Computed values

When Pt$_{2}$LaB (P6$_{2}$22, hexagonal) is calculated with r2SCAN meta-GGA, the mean Bader charge on lanthanum atoms is 1.68 e, the mean Bader charge on platinum atoms is -0.94 e and the mean Bader charge on boron atoms is 0.21 e.